First-principles data

We ran DD-r²SCANH on AgSc4AlSe8 in P-42m (under uniaxial strain of +2.4% in the [100] direction) (remark: doubtful: the step to a band edge, which was taken from another method's bands, may not hold here) and found that its calculated E_g is 2.92 eV.
When Ba4TiRu3O12 in R-3m is calculated with PBEsol (remark: doubtful), the cell volume per atom is 13.1 A^3/atom.
We ran TASK on CdZnTe2 in P-4m2 (under uniaxial strain of +3% in the [110] direction) and found that its conduction-band effective mass is 0.14 m_0.
When SeO3 in P-421c (at a pressure of 2 GPa) is calculated with optB88-vdW, the calculated E_g is 2.46 eV.
We ran r²SCAN+D3(BJ) on PF3 in P63 (remark: doubtful) and found that its harmonic average of the effective mass of holes over crystal directions is 7.248 m_0.
We ran mBJ on POCl3 in Pmn21 (remark: doubtful) and found that its conduction-band effective mass is 3.97 m_0.
When GaGeBi2 in Fm-3m is calculated with LAK (remark: doubtful), the DOS near E_F (about ±0.2 eV) is 0.656 states/eV per atom and the average v_F is 9.521 10⁵ m/s.
We ran r2SCAN on Be2Hg3Se2Te3 in R3m and found that its ρ is 6.905 g/cc, its average distance from each atom to its closest neighbor is 2.536 Å, its a-axis length is 4.255 Å, its lattice parameter c is 53.39 Å and its average distance from the Hg site to its 4 nearest neighbors is 2.727 Å.